First-principles data

crystal & symmetry & theory & result \\
\hline
Ta5WMn4 & P4/mmm, No. 123 & WC & electronic density of states near the Fermi level (within about 0.2 eV) 0.515 states/eV per atom \\
Mn3Co4Si & P4/mmm, No. 123 & SOGGA & electronic density of states near the Fermi level (within about 0.2 eV) 0.559 states/eV per atom; spin polarisation in the vicinity of the Fermi level 87.77 %; maximum spin magnetic moment on a single atom 2.988 μB \\